DFT results

Crystal & Space group & Method & Remark & Energy of mixing from AlAs and AlSb in the F-43m structure [meV/atom] \\
\hline
Al₄SbAs₃ & P-43m & HSE06 hybrid DFT & doubtful: it includes the strain energy of another functional's geometry & 29.84 \\
Al₂SbAs & P-4m2 & LC-ωPBE & doubtful: it includes the strain energy of another functional's geometry & 40.13 \\